We ran HSE06//r2SCAN+rVV10 on the removal of one surface atom as CF(g) on initially bare diamond(100), with symmetric dimers (2×1), after adsorbing 15.8 HF per nm² (1.01 nm² cell) (remark: not checked against measurements; an upper bound; r2SCAN+rVV10's magnetism here may be an artefact) and found that its lowest removal energy found among the sites, with any ligands supplied by the surface is 9.27 eV.
We ran rev-vdW-DF2//r2SCAN+rVV10 on the reaction HBr(g) → Br(surface) + 1/2 H2(g) on TiSi2(C54)(001), rearranged from the bare surface, at 3.8 adsorbed Br per nm² (1.57 nm² surface cell) (remark: not checked against measurements; a rebuilt layer, which a real surface needn't reach) and found that its avg. reaction energy, zero to current coverage is -1.92 eV.
When a Ge dangling bond (backed by two Si and one Ge) near the interface of SiO2 on relaxed Si0.25Ge0.75(001) (0.9 Å into the Si0.25Ge0.75 from interface 1, total charge 0, reaction: Ge-H → bare Ge + H on a nearby anion) is calculated with r2SCAN + transition-state theory with a kT/h prefactor (remark: one path at one site in one model; the same calculation in HSE06 missed its lab check), the log₁₀ of the forward reaction rate (s⁻¹) including zero-point energy at 125 °C is -12.5 and the log₁₀ of the forward reaction rate (s⁻¹) including zero-point energy at 400 °C is -1.9.
When an O atom (bonded to 3 In and 1 Zn; 3.23 Å from the defect) at interstitial H (charge -1; as a hydroxyl; nearest metals Zn at 2.3 Å, Zn at 2.6 Å, In at 2.7 Å, In at 2.7 Å and In at 3.0 Å) in amorphous indium zinc oxide with an atomic In:Zn ratio of 5:1 is calculated with HSE06 on r2SCAN geometries (remark: such values missed their lab check; a learned potential made the glass; it may ionize in a larger cell; metals trap two of the electrons, and in HSE06 such forms are almost never as stable as charge +1; includes a lasting rearrangement of the glass), the ¹⁷O C_Q is 2.08 MHz.
When a Ga–B defect pair (Ga_Mg–B_Mg) in B1 MgO (charge 0, Cs symmetry, local vibrational mode: the 2nd highest of 3) is calculated with DFT (r2SCAN) (remark: its lab check passed, but had no case like this), the harmonic vibrational wavenumber is 1078 1/cm and the mode wavenumber in the harmonic approximation (defect B as B-10 rather than B-11) is 1107 1/cm.
We ran r2SCAN + T-matrix and Boltzmann transport on In-site Li in ZnInGaO4 (space group R3m) (modeled as ordered, q = -2 defects at 1E20/cm³, no phonon scattering by electrons or holes) (remark: this method missed its lab check on dopants that give free carriers; the defect's scattering is probably a little low; the real, disordered material conducts heat much less well; rough, as an atom is too loosely held to be harmonic) and found that its c-axis lattice thermal conductivity κL at 300 K is 14.8 W m-1 K-1.
We ran HSE06 ΔSCF on r2SCAN geometries on an O atom (neighbours Ga at 1.84 Å (which has 4 O), In at 2.11 Å (6 O), In at 2.14 Å (5 O); 2.73 Å from the defect) at an O vacancy (charge 0; the missing O was bonded to 1 In and 2 Ga; nearest metals In at 1.7 Å, Ga at 1.8 Å, Ga at 2.6 Å, Ga at 3.1 Å and In at 3.8 Å) in amorphous In-Ga-Zn oxide (In:Ga:Zn = 3:2:1) (remark: not checked against measurements; a learned potential made the glass) and found that its O 1s BE shift vs. mean O BE of the defect-free film is 0.03 eV.
When NH3-mediated hydrolytic cleavage of the Si–Si bond of the silicon model cluster SiH(SiH3)(OH)-SiH3 in water (extra explicit waters: 3, etchant: 1 M, mechanism: associative) is calculated with ωB97M-V/C-PCM//B3LYP-D4 (remark: this method missed its lab check), the maximum Gibbs energy rise from the reactants or any minimum to a later transition state at 25 °C is 52.4 kJ mol⁻¹ and the common logarithm of the transition-state theory (TST) rate per bond per second in 1 molar etchant at 25 °C is 3.6.
We ran rev-vdW-DF2 on SiH4* + Cl* → SiH3* + HCl* on Si-terminated tetragonal MoSi2(112) at a precoverage of 4.8 Cl/nm² (surface cell area 1.24 nm²) (remark: not checked against measurements; the surface itself rearranges; the layer rearranges into a higher form than its reference, and a lower one may exist) and found that its reaction energy relative to isolated adsorbed species, without coadsorbate interactions is 0.59 eV.
When an O atom (of a hydroxyl; neighbours In at 2.08 Å (which has 4 O), In at 2.31 Å (5 O); H at 0.968 Å; 0.97 Å from the defect) at interstitial H (charge -1; as a hydroxyl; nearest metals In at 2.7 Å, In at 2.8 Å, In at 2.9 Å, In at 3.2 Å and In at 3.7 Å) in amorphous In2O3 is calculated with DFT (r2SCAN) (remark: such values missed their lab check; a learned potential made the glass; metals trap two of the electrons, and in HSE06 such forms are almost never as stable as charge +1), the ¹⁷O C_Q is -6.29 MHz and the η (EFG) is 0.58.
When the reaction of Ta(CH3)3(NH2)Cl with NH3 to form Ta(CH3)3(NH2)2 and HCl in the gas phase is calculated with PW6B95-D3(BJ)//ωB97X-D3(BJ) (remark: the same calculation in ωB97M-V missed its lab check on activation energies; the saddle lies below the separated products; a lower saddle may exist), the 298 K activation enthalpy for the singlet channel measured from the separated-reactant asymptote is 65.8 kJ mol⁻¹.
When an O atom (neighbours Ga at 1.83 Å (which has 4 O), Ga at 1.88 Å (4 O), Zn at 2.06 Å (4 O); 2.06 Å from the defect) at an O vacancy (charge +2; the missing O was bonded to 3 Ga; nearest metals Ga at 2.1 Å, Ga at 2.1 Å, Ga at 2.6 Å, Ga at 2.8 Å and Zn at 2.9 Å) in amorphous Ga-Zn oxide (Ga:Zn = 2:1) (1 eV broadening, energy scale calibrated to ZnO's measured peak) is calculated with LAK with a full core hole on r2SCAN geometries (remark: not checked against measurements; a learned potential made the glass), the X-ray absorption cross-section σ at O K-edge peak 1 of 2 is 1.11 Mb and the O K-edge absorption cross section at the 2nd of 2 peaks is 0.90 Mb.
We ran DFT (r2SCAN) on Ga-site Ta in zinc-blende GaAs (space group F-43m) (net charge +2 e) and found that its mean Bader charge on 4 As atoms at 2.5 Å from the defect centre is -0.81 e and its mean Bader charge on 12 Ga atoms at 4.1 Å from the defect centre is 0.67 e.
When O interstitial at the (111) intrinsic stacking fault in Au (space group Fm-3m) is calculated with r2SCAN (VASP), the Bader charge on O at the most stable fault site is -0.9 e, the closest oxygen–gold contact at the energetically preferred site inside the fault is 2.141 angstrom, the QTAIM charge of O at a site remote from the fault is -0.9 e, the distance from O to its nearest Au neighbor in the bulk-like region far from the fault is 2.141 angstrom and the V_rel (far from the fault) is 14.8 Å^3.
When the etch step (*N)2(*NH)SiF + HCl(g) → (*N)2SiClF···*NH2 (HCl adding across the Si-N back bond (to *NH)) on β-Si3N4(0001) with a mixed termination of 6.0 OH nm⁻² and 6.0 NH nm⁻² (1.50 nm² surface cell) is calculated with HSE06-D3(BJ)//r2SCAN+rVV10 with a CCSD(T) cluster correction (remark: not checked against measurements; the surface is metastable, as it has a lower form), the binding energy of the reactant to the surface (negative if bound) is -0.35 eV.
When an O atom (bonded to 1 In, 2 Ga and 1 Zn; 3.91 Å from the defect) at interstitial H (charge +1; as a hydroxyl; nearest metals Ga at 2.2 Å, Zn at 2.3 Å, Zn at 2.3 Å, Zn at 2.7 Å and Zn at 2.8 Å) in a-In–Ga–Zn–O with cation ratio In:Ga:Zn = 1:3:6 is calculated with DFT (r2SCAN) (remark: not checked against measurements; a learned potential made the glass; includes a lasting rearrangement of the glass; without the cell's charged background, about 0.2 eV higher per unit of positive charge; with the core hole its sign may differ), the ΔEB(O 1s, initial state) with respect to the pristine-film O average is -0.10 eV and the defect-induced initial-state shift in the O 1s binding energy of the same atom is -0.08 eV.